| crystal | case | functional | remark | result |
|---|---|---|---|---|
| near-interfacial O vacancy in the HfO2/GaAs(001) heterostructure (Ga-terminated substrate) | 4.4 Å into the amorphous HfO2 from interface 2, the lower cation-terminated (001) face of GaAs against HfO2, at a site bonded to 3 Hf | hybrid DFT (HSE06) | one site in one model | total spin magnetization in charge state 0 0.00 μ_B; R_min(Hf-Hf) across the vacancy (charge 0) 3.22 angstrom |
| C dangling bond (backed by three Si) with added OH near the interface of Al2O3 on 4H-SiC(0001) | 1.1 Å deep in 4H-SiC, interface 2, C-face (000-1) 4H-SiC/Al2O3 | hybrid DFT (HSE06) | one site in one model; the passivant also bonds to other atoms; its depth differs with its charge | total spin magnetization in charge state 0 0.00 μ_B |
| oxygen vacancy with 2 added hydrogen atoms near the interface of Al2O3 on As-terminated GaAs(001) | depth 1.8 Å into a-Al2O3 above interface 1, the upper GaAs(001) face with As termination | hybrid DFT (HSE06) | one site in one model | total spin magnetization in charge state 0 0.00 μ_B |
| substitutional Si on the C site near the interface of SiO2 on the polar faces of 4H-SiC, model 3 | distance 5.8 Å into the 4H-SiC layer from interface 2, 4H-SiC C-face (000-1) / SiO2, site with 4 bonds to Si | hybrid DFT (HSE06) | one site in one model | total spin magnetization in charge state +1 1 μ_B; shortest bond length of the Si atom, to Si, charge state +1 2.158 angstrom; Q(Si) from IAO analysis, charge state +1 -0.10 e; Hirshfeld spin population of the most spin-polarized atom, Si, charge state +1 0.23 μ_B |
| an O vacancy with added Se near the interface of amorphous Al2O3 on amorphous InGaZnO4 | 0.2 Å into the amorphous InGaZnO4 from interface 1 | hybrid DFT (HSE06) | one site in one model; the passivant doesn't stay bonded at the defect; its depth differs with its charge | total spin magnetization in charge state +3 1 μ_B; minimum bond length at the Se atom (Se–O bond), charge state +3 1.800 angstrom; Q(Se) from IAO analysis, charge state +3 0.41 e; Hirshfeld spin population of the most spin-polarized atom, Se, charge state +3 0.56 μ_B |
| W_Ga-H complex near the a-HfO2/a-InGaZnO4 interface | 1.4 Å from interface 1 on the amorphous InGaZnO4 side | hybrid DFT (HSE06) | one site in one model | total spin magnetization in charge state +2 0.00 μ_B |
| interstitial H near the Si(001)/HfSiO4 interface | 0.2 Å into the amorphous HfSiO4 from interface 1, the upper (001) face of Si against HfSiO4, bonded to 1 Hf + 1 Si at charge +1, bonded to 1 Si at charge -1 | hybrid DFT (HSE06) | one site in one model; its rebonding leaves an atom further out short of a bond | total spin magnetization in charge state 0 1 μ_B; minimum bond length at the H atom (H–Si bond), charge state 0 1.484 angstrom; Q(H) from IAO analysis, charge state 0 -0.07 e; Hirshfeld spin population of the most spin-polarized atom, Si, charge state 0 0.50 μ_B |
| one F atom on free-standing graphene with a four-atom hole (one C and its three neighbours) whose 6 rim atoms each carry one H | translocation transition state | HSE06-D3(BJ) on r²SCAN+rVV10 geometries | - | total m_spin 1 μ_B |